crystal & system & theory & separation of the boron and fluorine atoms between which the reaction forms a bond [angstrom] & MBO of the B–F bond that forms in the reaction \\
\hline
the product complex of the gas-phase ligand exchange RhF6 + BCl3 → RhClF5 + BCl2F & quartet & ωB97X-D3(BJ) & 1.33 & 1.25 \\